Simulation summary

SrTa<sub>2</sub>O<sub>6</sub> in P-31m / DFT-HSE06 / formation energy: -3.14 eV/atom
V<sub>8</sub>Pt in I4/mmm / GAM (remark: doubtful: it includes the strain energy of another functional's geometry) / formation energy: -0.15 eV/atom